With PBEsol, we obtain for Na3InF6 (space group Fm-3m) a cell length a of 8.460 Å, a crystal density of 3.266 g/cc, an average nearest-neighbor distance of 2.254 Å, a d_min(In–first shell) of 2.054 Å and a longest In–neighbour distance in the first coordination sphere of 2.054 Å.